Simulation summary

| Formula | Symmetry | System | Method | ΔE_sub [eV] |
|---|---|---|---|---|
| pyrite IrO₂ | - | substitutional carbon on the oxygen site (C_O), 1/16 substitution | SevenNet-0 (machine-learned potential) | 4.37 |
| Ba₂Mg₂Ga | P1̄ | substitutional aluminum on the gallium site (Al_Ga), 1/6 substitution | r2SCAN meta-GGA | 0.50 |